CrLi3Cs2O4 (Ibam) was studied in r²SCAN, where its density equals 4.26 g/cm³ and its cohesive energy equals 3.84 eV/atom.